We ran HSE06 on the (100) surface plane of strontium sulfide SrS$_3$ (P$\bar{4}$2$_1$m, #113) (t$_{film}$ = 16.6 Å) and found that its E$_{vac}$ − E$_{VBM}$ is 5.86 eV. We ran LDA on a nanosheet of YAsS$_4$ (P$\bar{1}$, #2) (thickness of 2 layers) and found that its E$_{vac}$ − E$_{VBM}$ is 6.73 eV.